DFT results

Compound; Space group; Theory; DOS at the Fermi level [per eV per atom]
PdSrSb; I4_1md; r²SCAN+rVV10; 0.37